We ran mBEEF on NpSe2 [P4/nmm] (remark: doubtful: it includes the strain energy of another functional's geometry) and found that its ΔHf is -0.79 eV/atom.
We ran r²SCAN on Co3Pt3Cu [Cm] (+6.75% shear strain between [001] and [010]) and found that its density of states within about 0.2 eV of the Fermi energy is 0.697 states/eV per atom, its spin polarization around the Fermi energy is -58.06 % and its largest atomic spin magnetic moment is 2.103 μB.